Sc2Zr5Al (space group Amm2) | DFT (r2SCAN) | worst-axis resistivity scaling figure of merit ρ_0 × λ 25.9 ×10⁻¹⁶ Ω m²
LaCo4Ge2 (lanthanum cobalt germanide) (space group P42/mnm) | DFT (r2SCAN) | volume 15.4 A^3/atom
K4Ag3F10 (potassium silver fluoride) (space group I4/mmm) | DFT (r2SCAN) | number of electrons in occupied 3p states per K atom 6.0 | mean energy of the filled potassium 3p states measured from the Fermi level -12.39 eV | number of electrons in occupied 4d states per Ag atom 9.3 | mean energy of the filled silver 4d states measured from the Fermi level -2.97 eV | number of electrons in occupied 2p states per F atom 5.7 | mean energy of the filled fluorine 2p states measured from the Fermi level -3.80 eV
Sr2NiPdO5 (strontium nickel palladium oxide) (space group Cmc21) | hybrid DFT (HSE06) | theoretical min. direct gap 1.51 eV